PBEsol+SOC predicts that Pu2O2S (P-3m1) (remark: doubtful: the moment doesn't fit the electron count, so bands are partly filled on this k-mesh) has a largest spin moment on one atom of 4.549 μB and a largest orbital moment on one atom, in size of 2.122 μB.
hybrid DFT (HSE06) predicts that the (11-20) surface of LiLa2TaO6 (R-3) (11.3 Å film) (remark: doubtful: the cells may differ in a second way, such as a distortion that only some of them made, so their differences needn't come from the stated change) has an electron affinity of 2.14 eV.
DFT (r2SCAN) predicts that CHf5N5Ti (Pm, no. 6) has a lattice constant a of 5.528 Å, a lattice constant b of 3.193 Å and a lattice constant c of 7.783 Å.
DFT (r2SCAN) predicts that the P2PdRb2(100) surface (Cmcm, no. 63) (13.0 Å film) has an ionization energy of 2.23 eV.